Calculated properties

Q: What does r²SCAN give for Ag2F3 (silver fluoride) in C2/c, monoclinic?
A: The electron effective mass m* is 2.30 m_e.

Task: estimate the r2SCAN+U result for La2CuFeO6 in C2/m.
Answer: electron effective mass m* 1.20 m_e

Q: What does r²SCAN give for In2ZrF11 (indium zirconium fluoride) in Ibam, orthorhombic?
A: The electron effective mass m* is 31.00 m_e.

Task: estimate the r²SCAN result for Bi3Mg2Nb3O14 (bismuth magnesium niobium oxide) in R-3m, rhombohedral.
Answer: electron effective mass m* 0.60 m_e

Task: estimate the r²SCAN result for Sc3O3Se in R-3, rhombohedral.
Answer: electron effective mass m* 0.76 m_e

Q: What does r2SCAN+rVV10 give for AgGaGe2Se6 in Cc?
A: The electron effective mass m* is 1.30 m_e.

Q: What does r²SCAN give for Ba2(O2)F2 in C2/m?
A: The electron effective mass m* is 0.92 m_e.

Task: estimate the r2SCAN+U result for Ca2MnF6 in P42/mnm.
Answer: electron effective mass m* 0.59 m_e